Computed values

With RPBE, we obtain for rocksalt AgCl(001) (d_slab = 11.2 Å) an electron affinity of 4.21 eV. Experimentally, AgCl (Fm-3m) has an electron affinity of 3 eV.

Calculations on orthorhombic LaSO(110) [Cmce, #64] (d_slab = 8.0 Å) with r²SCAN yield an electron affinity of 1.61 eV.

With vdW-DF2, we obtain for trigonal ordered ZnS0.5Te0.5(11-20) [P3m1, #156] (d_slab = 6.1 Å) an electron affinity of 3.89 eV.

Calculations on a 2D sheet of monoclinic WSSe [Cm, #8] (thickness 1 layer) with HSE06@PBE (remark: doubtful) yield an electron affinity of 3.65 eV.

Calculations on a 2D sheet of monoclinic BiSbS3 [P21/m, #11] (3-layer slab) with r2SCAN+D3(BJ)-ATM yield an electron affinity of 5.07 eV.

With GGA-PBEsol, we obtain for a (11-20)-oriented surface of rhombohedral ScGaO3 (scandium gallium oxide) [R3c, #161] (d_slab = 7.7 Å) an electron affinity of 3.86 eV.

Calculations on trigonal ordered Al0.5Ga0.5N(11-20) [P3m1, #156] (d_slab = 6.3 Å) with GGA-PBE yield an electron affinity of 3.67 eV.

With PBE+D3(BJ), we obtain for a 2D sheet of monoclinic SnSSe [C2/m, #12] (3-layer slab) an electron affinity of 5.28 eV.

With HSEsol, we obtain for brookite TiO2(010) [Pbca, #61] (d_slab = 4.6 Å) an electron affinity of 4.37 eV. Measurements on TiO2 (rutile, P42/mnm) find an electron affinity of 4 eV (single crystal, derived from Au barrier height, assuming effective mass 9 m0, Au Schottky barrier).

With LDA, we obtain for a sheet of GeBi2Te4 [R-3m] (1 layer) an electron affinity of 4.47 eV.

With LDA, we obtain for 2H-AlP(11-20) (d_slab = 11.7 Å) an electron affinity of 4.07 eV.

Calculations on rhombohedral ordered Cd0.2Zn0.8Se0.6Te0.4(11-20) [R3m, #160] (d_slab = 4.2 Å) with GGA-PBEsol yield an electron affinity of 3.32 eV.

Calculations on vacancy-ordered double perovskite Cs2TeCl6(111) (d_slab = 18.1 Å) with GGA-PBEsol yield an electron affinity of 3.43 eV.

With HSE03, we obtain for a 2D sheet of W2MoS3Se3 (remark: doubtful) an electron affinity of 3.50 eV.

Calculations on a sheet of MgPb3I8 [P2/m] (1 layer) with PBE0@PBE yield an electron affinity of 2.95 eV.

With r2SCAN+D3(BJ), we obtain for a 2D sheet of rhombohedral Bi2Se3 (2-layer slab) an electron affinity of 5.04 eV.